Computed values

## Rh(CH₂CHCH₂)(CO)₂ adsorbate on Rh(100)
rev-vdW-DF2 results
vibrational zero-point energy change accompanying adsorption: -0.07 eV
sum of net atomic Bader charges over the adsorbate: -0.51 e
work-function difference between the surface with and without the adsorbate, one adsorbate per 1.16 nm²: -0.25 eV
highest unscaled harmonic adsorbate frequency ω_max: 3103 cm^-1

## glassy InGaZnO₄, O atom (bonded to 1 Ga and 3 Zn; 3.20 Å from the defect) at an O vacancy with one H 3.5 Å away (charge -1; as H on metal; the missing O was bonded to 3 In and 1 Zn; the metals nearest to the vacant site are Zn at 1.5 Å, Zn at 1.7 Å, Zn at 1.8 Å, Zn at 2.4 Å and Zn at 3.2 Å)
r2SCAN meta-GGA results
remark: such values missed their lab check; a learned potential made the glass; metals trap two of the electrons, and in HSE06 such forms are almost never as stable as charge +1; includes a lasting rearrangement of the glass
¹⁷O NMR quadrupolar coupling parameter C_Q: 1.59 MHz
electric field gradient asymmetry parameter: 0.51